1. In6Al2PtO8 [Fm-3m]: DFT (PBEsol) (remark: doubtful) ε_s 15.1
2. Al8GeIr2 [C2/m], (0 1 0)-oriented surface, 21.4 Å film: hybrid DFT (HSE06) calculated electronic band gap 0.00 eV